{"compound": "cubic RuTi", "space_group": "Pm-3m", "system": "chlorine trapped by the titanium vacancy, Cl coordinated by 8 Ru and 5 Ti", "method": "r2SCAN+rVV10 on rescaled r2SCAN geometries", "remark": "not checked against measurements", "binding energy Eb between the vacancy and the Cl interstitial (zero-point vibrations omitted, positive if binding is favourable) [eV]": 4.44, "trapping energy of interstitial chlorine at the vacancy (positive if trapping is favourable, including r2SCAN zero-point energy) [eV]": 4.48}
{"compound": "tetragonal Ti2CN", "space_group": "I4_1/amd", "system": "chlorine trapped by the titanium vacancy, neighbours of Cl: 5 Ti, 4 C, 5 N, with host C atoms off-site", "method": "RPBE on rescaled r2SCAN geometries", "remark": "not checked against measurements; the lowest interstitial has a host atom off its site, which may take a high barrier to reach; in the undisturbed crystal it would dissolve less, bind to vacancies much more strongly and perhaps move faster; the small cell strains the interstitial, raising its energy", "binding energy Eb between the vacancy and the Cl interstitial (zero-point vibrations omitted, positive if binding is favourable) [eV]": 5.36, "trapping energy of interstitial chlorine at the vacancy (positive if trapping is favourable, including r2SCAN zero-point energy) [eV]": 5.37}
{"compound": "hexagonal zirconium diboride", "space_group": "P6/mmm", "system": "chlorine trapped by the boron vacancy, Cl coordinated by 3 B and 6 Zr", "method": "RPBE on rescaled r2SCAN geometries", "remark": "not checked against measurements", "binding energy Eb between the vacancy and the Cl interstitial (zero-point vibrations omitted, positive if binding is favourable) [eV]": 6.17, "trapping energy of interstitial chlorine at the vacancy (positive if trapping is favourable, including r2SCAN zero-point energy) [eV]": 6.23}